Calculated properties

1. AuNi5 (C2/m), at 16 GPa: r2SCAN meta-GGA DOS near E_F (about ±0.2 eV) 1.237 states/eV per atom, spin polarisation near the Fermi level -76.60 %, maximum spin magnetic moment on a single atom 0.743 μ_B